DFT results

a mean-field microkinetic model on optB88-vdW//rev-vdW-DF2 (worse than guessing on published processes) predicts that AB-type thermal ALD of Ru on the Ru(0001) surface (A = Ru(CH₂CHCH₂)₂(cod), B = O₂) (doses: 10 Pa for 2 s then 100 Pa for 10 s, with 5 s purges, cod: 1,5-cyclooctadiene) (remark: this model missed its lab check; the model has no sink for the precursor's carbon, so any that stays limits growth; self-limited growth; the cycles swing, perhaps falsely, and their mean is taken) has a net growth per cycle (GPC) of Ru at 400 °C of 0.61 atoms/nm².